Computed values

formula, space group, system, method, remark, result
BaTa₂As₂O₁₁, #166, under +3% shear between [11̄00] and [112̄0], r2SCAN, doubtful, hole effective mass mh* harmonically averaged over directions 1.570 mₑ
ordered BeHg₀.₅Zn₀.₅Te₀.₅Se₁.₅, #8, -1.6% equibiaxial strain in (001), PBEsol, -, hole effective mass mh* harmonically averaged over directions 0.255 mₑ; elastic strain energy 4.063 meV/atom; ⟨σ∥⟩ (tension positive) -1.802 GPa
C₆Cl₄F₈N₂O₆, #2, -, r²SCAN+D3(BJ), doubtful, hole effective mass mh* harmonically averaged over directions 2.659 mₑ
CsRbNaAs, P63mc, -, TASK, doubtful, hole effective mass mh* harmonically averaged over directions 1.634 mₑ
ScHfNO2, I212121, +2% biaxial strain in the (001) plane, r2SCAN, -, hole effective mass mh* harmonically averaged over directions 0.970 mₑ; elastic strain energy 12.44 meV/atom; ⟨σ∥⟩ (tension positive) 8.285 GPa
Hf₃Si₃N₈, #5, -, GLLB-SC, doubtful, hole effective mass mh* harmonically averaged over directions 3.791 mₑ
Sr₃Hf₂S₇, #139, cell parameters taken from Ba₃Hf₂S₇, PBEsol, -, hole effective mass mh* harmonically averaged over directions 0.742 mₑ
C₄H₆O₂Te₂, #2, -, rVV10, -, hole effective mass mh* harmonically averaged over directions 1.360 mₑ; modulus of rigidity (Hill average) 6.08 GPa; VRH Young's modulus 15.59 GPa; νH 0.283